Crystal & Symmetry & System & Theory & Remark & Result & experimental value \\
\hline
Ba3Sr5Sn16 & Pm, #6 & - & DFT (PBEsol) & - & density 6.027 g/cm³; mean distance to the nearest neighbour 3.108 Å; lattice constant a 9.189 Å; lattice constant b 7.097 Å; lattice constant c 11.62 Å; β of the conventional cell 90.66 ° & - \\
LaPt2Ag2 & Fmmm, #69 & - & AM05 & - & calculated band gap 0.00 eV & - \\
ZnAlAsS & R3m, #160 & - & DFT (PBEsol) & doubtful & mean electronic relative permittivity 7.744; long-wavelength refractive index (mean over directions) 2.783 & - \\
H & Pa-3, #205 & at 2 GPa & SCAN+rVV10 & - & calculated band gap 8.98 eV & H2 (solid, P63/mmc): optical gap 10.9 eV (electronic excitation threshold at zero pressure) \\
Ba3Y & P-6m2 & - & HISS & - & volume 54.2 Å³ per atom & - \\
CsIF & I4/mmm, #139 & - & SG4 & - & elastic constant C13 12.56 GPa; elastic constant C33 54.97 GPa; elastic constant C44 3.85 GPa; Poisson's ratio (Hill average) 0.322; longitudinal speed of sound in a polycrystal 2.301 km/s; transverse speed of sound in a polycrystal 1.179 km/s & - \\
BiSb3S6 & Cm, #8 & - & rVV10 & - & volume 26.5 Å³ per atom & - \\
Li2TaBiO6 & R3, #146 & +0.5% biaxial strain in the (0001) plane & DFT-LDA & - & calculated smallest direct gap 1.758 eV & - \\
Ba7CaO8 & P-6m2, #187 & - & DFT (r2SCAN) & - & formation energy -2.79 eV per atom & - \\
Fr2K2OI2 & I4/mmm, #139 & - & DFT (r2SCAN) & doubtful & hole mass (harmonic mean over directions) 2.390 m_e & - \\
MgVO3 & Cmcm, #63 & -3% uniaxial strain along [001] & DFT (r2SCAN) & - & lowest optical phonon at the zone centre (negative if imaginary) 95.57 cm⁻¹ & - \\
AgSbSn & I4mm & - & DFT (r2SCAN) & - & density of states within about 0.2 eV of the Fermi level 0.449 states/eV per atom; Drude plasma energy (mean over directions) 7.571 eV; Drude plasma energy (in the basal plane) 8.292 eV; Drude plasma energy (along c) 5.867 eV; resistivity times mean free path, ρλ (mean over directions) 10.21 10⁻¹⁶ Ω m²; resistivity times mean free path, ρλ (in the basal plane) 8.868 10⁻¹⁶ Ω m² & - \\
Pt3Ag & P4/mmm, #123 & - & BEEF-vdW & - & density of states within about 0.2 eV of the Fermi level 1.478 states/eV per atom; mean Fermi velocity 2.792 10⁵ m/s & - \\
BaCaCu2Ga2 & P-3m1, #164 & - & vdW-DF3-opt1 & - & formation energy -0.31 eV per atom & - \\
Au3Cu5 & Cmmm & +1.2% biaxial strain in the (001) plane & DFT-LDA & - & density of states within about 0.2 eV of the Fermi level 0.280 states/eV per atom & - \\
Ba2AgCuTe2F2 & P-4m2, #115 & at 2 GPa & M06-2X & - & calculated smallest direct gap 5.121 eV & - \\